Computed values

crystal  symmetry  system  functional  remark  result
monoclinic ScAlO3  C2/m  (001) biaxial strain, ε = -0.75%  rigid-ion Morse (force field)  -  energy relative to the unstrained cell 1.349 meV/atom; mean in-plane stress, positive in tension -2.828 GPa
TaNbO5  C2/m  -1% uniaxial strain along [010]  PET-OMat-S (machine-learned potential)  -  energy relative to the unstrained cell 2.230 meV/atom; uniaxial stress, positive in tension -4.353 GPa
β-quartz SiO2  -  (11-20) biaxial strain, ε = +1.6%  MACE-MPA-0 (machine-learned potential)  -  energy relative to the unstrained cell 4.836 meV/atom; mean in-plane stress, positive in tension 3.467 GPa
cubic perovskite CsPbF3  -  (001) biaxial strain, ε = -1%  LDA  -  energy relative to the unstrained cell 2.328 meV/atom; mean in-plane stress, positive in tension -1.477 GPa
GeSb2Se4  -  freestanding sheet, under an in-plane biaxial strain of -1.5%  rev-vdW-DF2  -  energy relative to the unstrained cell 3.530 meV/atom; mean in-plane stress, positive in tension -1.905 N/m
GeSb2Te4  R-3m  -1.2% biaxial strain in the (0001) plane  PET-OMat-S (machine-learned potential)  -  energy relative to the unstrained cell 0.456 meV/atom; mean in-plane stress, positive in tension -0.181 GPa
anatase-type ZrO2  I41/amd  -1.5% uniaxial strain along [001]  MACE-MPA-0 (machine-learned potential)  -  energy relative to the unstrained cell 1.301 meV/atom; uniaxial stress, positive in tension -1.864 GPa
LaNdBi2  R-3m  +3% biaxial strain in the (0001) plane  PET-OMat-S (machine-learned potential)  -  energy relative to the unstrained cell 10.84 meV/atom; mean in-plane stress, positive in tension 1.643 GPa
trigonal WMoSSe3  P3m1  uniaxially strained by +1.6% along [11-20], zero transverse strain  PBE+D3(BJ)  -  energy relative to the unstrained cell 2.859 meV/atom; uniaxial stress, positive in tension 3.068 GPa
tetragonal BaAg2Se2  I4/mmm  under biaxial strain of +2% in the (001) plane, other dimensions fixed  SevenNet-0 (machine-learned potential)  -  energy relative to the unstrained cell 5.978 meV/atom; mean in-plane stress, positive in tension 1.793 GPa
monoclinic Pb8S7Se  P2/m  (001) biaxial strain, ε = -0.75%  PBEsol  -  energy relative to the unstrained cell 0.796 meV/atom; mean in-plane stress, positive in tension -0.620 GPa
monoclinic Ga3AlO6  Cm  (010) biaxial strain, ε = -2.25%  PET-OMAD-S (machine-learned potential)  -  energy relative to the unstrained cell 12.08 meV/atom; mean in-plane stress, positive in tension -8.399 GPa
orthorhombic PbZrO3  Amm2  (001) biaxial strain, ε = -3%  PET-OMat-S (machine-learned potential)  -  energy relative to the unstrained cell 21.50 meV/atom; mean in-plane stress, positive in tension -7.870 GPa
trigonal GeSiC2  P3m1  (0001) biaxial strain, ε = -1%  LDA  -  energy relative to the unstrained cell 3.868 meV/atom; mean in-plane stress, positive in tension -5.771 GPa
monoclinic Al2GaP3  Cc  (001) biaxial strain, ε = -1.5%  r²SCAN+D3(BJ)  -  energy relative to the unstrained cell 6.210 meV/atom; mean in-plane stress, positive in tension -3.252 GPa
rhombohedral Nb2CN  R-3m  (0001) biaxial strain, ε = -2.25%  PBEsol  doubtful  energy relative to the unstrained cell 18.61 meV/atom
2H-WSe2  P63/mmc  +1.2% biaxial strain in the (0001) plane  GFN1-xTB (tight binding)  -  energy relative to the unstrained cell 3.374 meV/atom; mean in-plane stress, positive in tension 2.343 GPa
Ti2N2O  Cmc21  -2% biaxial strain in the (100) plane  SevenNet-0+D3(BJ) (machine-learned potential)  -  energy relative to the unstrained cell 2.836 meV/atom; mean in-plane stress, positive in tension -1.467 GPa
monoclinic Cu2CdSnO4  C2/m  (001) biaxial strain, ε = -1.5%  MACE-MPA-0 (machine-learned potential)  -  energy relative to the unstrained cell 4.152 meV/atom; mean in-plane stress, positive in tension -3.013 GPa
Sb2Se3  -  freestanding sheet, +4% uniaxial strain along the shortest lattice vector  PET-MAD-S 1.6+D3(BJ) (machine-learned potential)  -  energy relative to the unstrained cell 7.453 meV/atom; uniaxial stress, positive in tension 1.531 N/m
tetragonal Li2ZnSnS4  I-42m  [100] axis strained uniaxially by -1.5%  LDA  -  energy relative to the unstrained cell 0.406 meV/atom; uniaxial stress, positive in tension -0.431 GPa
monoclinic SnGeBi4Te8  C2/m  (001) biaxial strain, ε = -1.5%  MACE-MPA-0 (machine-learned potential)  -  energy relative to the unstrained cell 2.093 meV/atom; mean in-plane stress, positive in tension -0.691 GPa
Y2Sc2AlIn3N8  P2  +0.75% uniaxial strain along [001]  PBE  -  energy relative to the unstrained cell 0.601 meV/atom; uniaxial stress, positive in tension 2.015 GPa
cubic BaSrZr2O6  Fm-3m  (001) biaxial strain, ε = -2.4%  LDA  -  energy relative to the unstrained cell 22.53 meV/atom; mean in-plane stress, positive in tension -11.10 GPa
tetragonal HfO2  P42/nmc  (001) biaxial strain, ε = -1%  MACE-MPA-0 (machine-learned potential)  -  energy relative to the unstrained cell 4.155 meV/atom; mean in-plane stress, positive in tension -6.012 GPa
tetragonal TiMo5  P4/mmm  uniaxially strained by +2% along [100], zero transverse strain  EAM (force field)  -  energy relative to the unstrained cell 7.486 meV/atom; uniaxial stress, positive in tension 7.380 GPa
antifluorite Li2S  Fm-3m  +2.4% biaxial strain in the (110) plane  r2SCAN  -  energy relative to the unstrained cell 4.835 meV/atom; mean in-plane stress, positive in tension 2.163 GPa
MoAg  Cmmm  -2.4% biaxial strain in the (100) plane  PET-OMat-S (machine-learned potential)  -  energy relative to the unstrained cell 0.919 meV/atom; mean in-plane stress, positive in tension -0.189 GPa
Mg3Al2N4  C2/c  +2.4% uniaxial strain along [100]  PET-OMAD-S (machine-learned potential)  -  energy relative to the unstrained cell 2.151 meV/atom; uniaxial stress, positive in tension 2.561 GPa
monoclinic La4Y2O9  C2/m  (001) biaxial strain, ε = +1%  PBE  -  energy relative to the unstrained cell 0.745 meV/atom; mean in-plane stress, positive in tension 0.782 GPa
wurtzite SiGe  P63mc  (0001) biaxial strain, ε = +2.4%  PBEsol  -  energy relative to the unstrained cell 14.69 meV/atom; mean in-plane stress, positive in tension 4.344 GPa
Cs2HF  R-3m  +2.4% uniaxial strain along [0001]  LDA  -  energy relative to the unstrained cell 1.048 meV/atom; uniaxial stress, positive in tension 0.523 GPa